Crystal  Symmetry  System  Theory  Remark  Result
Mn3Fe2Co3  Pmm2  -  SOGGA  doubtful  density of states within about 0.4 eV of the Fermi level 1.206 states/eV per atom; largest spin moment on one atom 1.742 μB
FeCu₁₂In₃  P4/mmm  [100] axis strained by +4.5%, remaining dimensions unchanged  hybrid DFT (HSE06)  -  density of states within about 0.4 eV of the Fermi level 0.261 states/eV per atom; spin polarisation near the Fermi level -10.29 %; largest spin moment on one atom 3.414 μB
Cu₂As₂SeS  Pc  -  DFT (LDA)  -  density of states within about 0.4 eV of the Fermi level 0.428 states/eV per atom
Ca2Ag2ZnNi7  Pm  -  MS-PBEl  -  density of states within about 0.4 eV of the Fermi level 0.973 states/eV per atom
Au₇Cu₂In₂  Immm  +3% (001) biaxial strain, out-of-plane dimension fixed  vdW-DF2  -  density of states within about 0.4 eV of the Fermi level 0.317 states/eV per atom
Cu₂NCl  P6̄m2  -  DFT (r2SCAN)  -  density of states within about 0.4 eV of the Fermi level 0.652 states/eV per atom; spin polarisation near the Fermi level -14.95 %; largest spin moment on one atom 0.700 μB
Zr₅CrN₆  C2/m  lattice fixed to that of Ti₅CrN₆  hybrid DFT (HSE06)  -  density of states within about 0.4 eV of the Fermi level 0.350 states/eV per atom
Ta₃NbFe₄Co₄Ga₄  P4̄3m  P = 6 GPa  DFT (r2SCAN)  -  density of states within about 0.4 eV of the Fermi level 0.463 states/eV per atom; spin polarisation near the Fermi level 76.83 %; largest spin moment on one atom 0.691 μB